In$_{6}$BiSb$_{2}$Te$_{2}$Se [C2/m]; r²SCAN; calculated density: 7.129 g/cc; average nearest-neighbor distance: 2.990 Å; unit cell dimension a: 13.56 Å; lattice constant b: 6.152 Å; lattice constant c: 8.664 Å; conventional-cell β: 108.0 °
CoAu [P4/nmm]; GGA-PBEsol; calculated density: 15.34 g/cc; average nearest-neighbor distance: 2.536 Å; unit cell dimension a: 2.743 Å; lattice constant c: 7.361 Å; ⟨d⟩ from the Co site to its 13 NNs: 2.654 Å
delafossite CuInO2 [R-3m]; GGA-PBEsol; calculated density: 6.381 g/cc; average nearest-neighbor distance: 1.915 Å; average distance from In to its 6 nearest neighbors: 2.185 Å
Ba$_{3}$Ti$_{2}$Se$_{6}$ [I4/mmm]; GGA-PBEsol; calculated density: 5.304 g/cc; average nearest-neighbor distance: 2.671 Å; unit cell dimension a: 4.937 Å; lattice constant c: 25.21 Å; average distance from the Se site to the atoms in its nearest-neighbour shell: 2.492 Å
LuAlTa2O8 [P2/m]; HSE; calculated density: 8.307 g/cc; average nearest-neighbor distance: 1.966 Å; unit cell dimension a: 4.672 Å; lattice constant b: 3.104 Å; lattice constant c: 9.539 Å; conventional-cell β: 90.90 °
MgCdHg$_{2}$S$_{4}$ [I$\bar{4}$2m]; r²SCAN; calculated density: 5.539 g/cc; average nearest-neighbor distance: 2.492 Å; unit cell dimension a: 5.865 Å; lattice constant c: 11.61 Å; ⟨d⟩ from the S site to its 4 NNs: 2.532 Å
Rb3I2Cl [Cmcm]; HSE; calculated density: 3.236 g/cc; average nearest-neighbor distance: 3.519 Å; unit cell dimension a: 15.02 Å; lattice constant b: 8.587 Å; lattice constant c: 8.686 Å; average distance from I to its 6 nearest neighbors: 3.675 Å
Mg$_{4}$Sc$_{4}$ZnCu [Cmmm]; r²SCAN; calculated density: 3.211 g/cc; average nearest-neighbor distance: 2.922 Å; unit cell dimension a: 4.704 Å; lattice constant b: 18.97 Å; lattice constant c: 4.704 Å; average distance from Cu to its 8 nearest neighbors: 2.831 Å